Compound & Symmetry & Case & Method & Remark & Average carrier speed at the Fermi level [×10⁵ m/s] \\
\hline
orthorhombic Pd$_{2}$Al & Pnma & structure optimized with r2SCAN, axes chosen so that c > a > b & r2SCAN with spin–orbit coupling & - & 6.50 \\
fluorite-type PtSn$_{2}$ & - & structure optimized with r2SCAN & GGA-PBEsol & - & 9.77 \\
tetragonal Lu$_{2}$Au$_{2}$In & P4/mbm & structure optimized with r2SCAN & LAK & - & 6.41 \\
CrB-type yttrium monosilicide & - & structure optimized with r2SCAN, axes chosen so that b > a > c & LAK & - & 5.39 \\
IrCuB & Fdd2 & r2SCAN structure, axes c < a < b & r2SCAN meta-GGA & - & 4.69 \\
Pt8In2As & P4/mmm & r2SCAN structure & LAK & - & 4.63 \\
orthorhombic MoPt$_{2}$ & Immm & r2SCAN-relaxed structure, a < b < c & r2SCAN with spin–orbit coupling & the lattice has imaginary phonons at 295 K in one or more functionals & 5.87 \\
orthorhombic NbPdSi & Pnma & structure optimized with r2SCAN, axes chosen so that c > a > b & LAK & - & 3.07 \\
CsCl-type LaTl & Pm-3m & r2SCAN structure & GGA-PBEsol & - & 5.54 \\
cubic BaPtP & P2$_{1}$3 & structure optimized with r2SCAN & GGA-PBEsol & - & 3.00 \\
LuMo6S8 & R-3 & r2SCAN structure & HSE06 hybrid DFT & - & 2.31 \\
hexagonal ZrBe$_{5}$ & P6/mmm & structure optimized with r2SCAN & HSE06 hybrid DFT & - & 5.73 \\